According to PBE+D3(BJ), trigonal SnVS4 in P-3m1 has an electronic DOS in a window of about ±0.4 eV centered on the Fermi energy of 0.399 states/eV per atom, a spin polarization near the Fermi level of -22.67 % and a maximum spin magnetic moment on a single atom of 0.636 Bohr magnetons.
According to DFT-LDA, Al3PAs2 in I-4m2 (on the lattice of Ga3PAs2) has a modulus of rigidity (Hill average) of 42.91 GPa, a Young's modulus (Voigt–Reuss–Hill average) of 110.6 GPa, a C11 of 154.1 GPa, a C12 of 40.04 GPa and a C13 of 68.26 GPa.